Within HSE06-D3(BJ)//r²SCAN+rVV10, the ligand transfer F* + B(NMe2)3 → NMe2* + BF(NMe2)2, which hands NMe2 to a top Li atom (originally bonded to 5 F) on LiF(100) (1.18 nm² cell) (remark: r2SCAN+rVV10 missed its lab check on barriers; a lower path may exist; a surface atom is also pulled from its site; the saddle may be that of another motion) is found to have an activation barrier relative to the adsorbed state of 2.98 eV, a ΔETS (relative to the separated reactants) of 2.15 eV and a backward barrier from the adsorbed product state of 0.15 eV.